DFT results

Ni2Ge (P-62m), neutral Ni vacancy (12-fold site), 27-atom cell, Ge-rich
functional: DFT-LDA
remark: doubtful: it includes the strain energy of another functional's geometry
energy of formation: 0.4 eV

LaRuRhAs2 (I-4m2), neutral H at an interstitial site (H_i), 25-atom cell, from the pure elements
functional: SOGGA11
remark: doubtful: it includes the strain energy of another functional's geometry
energy of formation: 0.5 eV

HfZrBi (I4mm), neutral Zr-on-Bi antisite defect (Zr_Bi), 27-atom cell, from the pure elements
functional: rev-vdW-DF2
remark: doubtful: it includes the strain energy of another functional's geometry
energy of formation: 1.1 eV

Ba5Al6 (P-6m2), neutral Ba interstitial, 33-atom cell, Al-rich
functional: DFT (r2SCAN)
energy of formation: 2.3 eV

zinc-blende BePo (F-43m), neutral H at an interstitial site (H_i), 32-atom cell, Be-rich
functional: hybrid DFT (HSE06)
remark: doubtful: it includes the strain energy of another functional's geometry
energy of formation: 2.4 eV

Nb2Mo3 (P4/mmm), neutral H at an interstitial site (H_i), 40-atom cell, Mo-rich
functional: PET-MAD-S 1.6 (machine-learned potential)
energy of formation: -0.3 eV

Ga2AlN2P (P6_3mc), neutral missing Al atom (v_Al), 36-atom cell, from the pure elements
functional: MS0
remark: doubtful: it includes the strain energy of another functional's geometry
energy of formation: 5.2 eV

Y3Zn4Ga4 (C2/m), neutral Zn vacancy, 33-atom cell, from the pure elements
functional: DFT (PBEsol)
energy of formation: 1.3 eV

Pb5S2Se2Te (Cm), neutral S-on-Se antisite defect (S_Se) (site 2 of 2), 30-atom cell, from the pure elements
functional: PET-MAD-S 1.6 (machine-learned potential)
energy of formation: 0.0 eV

BaPd4Bi2 (P4_2/mnm), neutral Pd-on-Ba antisite defect (Pd_Ba), 28-atom cell, from the pure elements
functional: hybrid DFT (HSE06)
remark: doubtful: it includes the strain energy of another functional's geometry
energy of formation: 1.8 eV

Hf2Pt2Se5Te3 (Pm), neutral missing Pt atom (v_Pt) (next to 3 Se and 3 Te), 24-atom cell, from the pure elements
functional: r2SCAN+D3(BJ)+SOC
remark: doubtful: it includes the strain energy of another functional's geometry
energy of formation: 2.2 eV

InGaAl2P4 (P222_1), neutral missing P atom (v_P) (next to 2 Al, 1 Ga and 1 In), 32-atom cell, from the pure elements
functional: DFT (r2SCAN)
energy of formation: 3.7 eV